Task: estimate the r2SCAN result for ZrWO5 [I4mm, #107].
Answer: conduction-band effective mass 0.47 mₑ

Task: estimate the PBE result for L12 Pd3Fe.
Answer: atomic volume 14.7 Å³/atom

Q: What does rigid-ion Morse (force field) give for BaCaTi2O6 [Amm2] (+2% biaxial strain in the (001) plane) (remark: doubtful)?
A: The atomic volume is 12.5 Å³/atom.

Task: estimate the mBJ result for Mo4S5Se3 [Cm, #8] (-3.6% biaxial strain in the (100) plane).
Answer: direction-averaged hole mass mh (harmonic mean) 1.091 mₑ